Calculated properties

Within r2SCAN, monoclinic TaSbO5 (P2/m, No. 10) is found to have an avg. NN distance at the Sb site (6 neighbors) of 1.969 Å. monoclinic ordered Ta0.5Nb0.5Sb (C2, No. 5) was studied in PBE, where its avg. NN distance at the Sb site (6 neighbors) equals 2.812 Å.